Formula	Case	Method	Remark	Kinetic energy of the reflected Ar [eV]	Share of its energy that the reflected Ar keeps [%]	Rotational and vibrational kinetic energy of the H2O (loose before the impact) ejected from the front (as it comes clear) [eV]	Energy along the normal that the H2O (loose before the impact) ejected from the front lacks to escape [eV]	Lateral kinetic energy of the H2O (loose before the impact) ejected from the front (as it comes clear) [eV]
α-cristobalite SiO2(101) with 4.9 single silanols per nm², after adding 2.5 HF per nm²	one impact of a neutral 50 eV Ar atom, incident along the normal, aimed at a point 0.1 Å from the highest Si atom, on a line that passes 0.65 Å from F 0.4 Å above the top and 0.10 Å from Si 1.1 Å below the top, slab at 0 K	r²SCAN molecular dynamics	not checked against measurements; the total energy wasn't well conserved; one trajectory, not a mean	3.00	6.0	0.02	0.11	0.08